Computed values

formula, symmetry, method, remark, energy of mixing from Ag2InO4 and Ag2GaO4 in the I41/a structure [meV/atom]
ordered Ag2In0.5Ga0.5O4, "I-4, #82", DFT (LDA), doubtful: it includes the strain energy of another functional's geometry, 12.34